DFT results

LaMnIn4 (Pmma, no. 51); r²SCAN; Mn quadrupolar coupling magnitude: 13.3 MHz; max. NQR freq. (Mn): 3.71 MHz
HfTiNbPt (P4mm, no. 99); r²SCAN; Bader partial charge averaged over Hf sites: 1.17 e; Bader partial charge averaged over Ti sites: 1.11 e; Bader partial charge averaged over Nb sites: -0.49 e; Bader partial charge averaged over Pt sites: -1.78 e
Mg2PtAl6 (P-3m1, no. 164); r²SCAN; Bader partial charge averaged over Mg sites: 1.58 e; Bader partial charge averaged over Pt sites: -4.39 e; Bader partial charge averaged over Al sites: 0.21 e
C12H8N2O4Zn (Fdd2, no. 43); r²SCAN+rVV10; cell volume per atom: 10.2 Å³/atom
Mg2Pd4Cu3 (C2/m, no. 12); r²SCAN; average volume of magnesium atoms by Bader partitioning: 5.2 Å3; average volume of palladium atoms by Bader partitioning: 19.1 Å3; average volume of copper atoms by Bader partitioning: 13.4 Å3
SrHoInBr6 (P-31c, no. 163); r²SCAN+rVV10; electron effective mass m_n* (density of states): 2.5 m₀; N_c at 300 K: 1e+20 cm⁻³; energy separation between the two lowest conduction bands: 0.07 eV; effective mass of holes: 0.76 m₀; hole density-of-states effective mass: 0.73 m₀; VB effective density of states at 300 K: 1.6e+19 cm⁻³
ScMgCu4Sn2 (P4/mmm); r²SCAN; E_f: -0.18 eV/atom
Co5Ir (Cmmm, no. 65); r²SCAN; bulk elastic modulus: 210 GPa